Q: What does DFT (PBEsol) give for the Pt-Zn-In compound PtZnIn (F-43m)?
A: The compression modulus is 114 GPa.

Task: estimate the MACE-MPA-0 (machine-learned potential) result for LaRuFeP2 (I-4m2).
Answer: compression modulus 114 GPa

Task: estimate the r2SCAN+D3(BJ) result for Ga4SeS3 (Cm).
Answer: compression modulus 34 GPa

Task: estimate the PET-OMAD-S+D3(BJ) (machine-learned potential) result for Mg2GaBiN4 (Pmc21).
Answer: compression modulus 128 GPa

Q: What does DFT (PBEsol) give for SrPb3O4 (Pm-3m)?
A: The compression modulus is 99 GPa.

Q: What does PET-OMat-S (machine-learned potential) give for silver lanthanum molybdate (I-4)?
A: The compression modulus is 70 GPa.

Task: estimate the DFT (PBEsol) result for Zr2Si2TeSe (P4mm).
Answer: compression modulus 91 GPa

Q: What does SevenNet-0 (machine-learned potential) give for the Pd-Cd-Ni compound Pd10CdNi (C2/m)?
A: The compression modulus is 158 GPa.

Q: What does DFT (PBEsol) give for NbSiSb (P4/nmm)?
A: The compression modulus is 147 GPa.

Task: estimate the SevenNet-0 (machine-learned potential) result for SrY2O4 (Cmcm).
Answer: compression modulus 111 GPa

Task: estimate the PET-MAD-S 1.6 (machine-learned potential) result for the La-Al-Ga compound La3Al3Ga (Imm2) (remark: doubtful: it relaxed to a cell whose proportions differ from the given one's by over 8%).
Answer: compression modulus 48 GPa

Q: What does PET-OMAD-S (machine-learned potential) give for Ga7N3Sb3As (P1)?
A: The compression modulus is 85 GPa.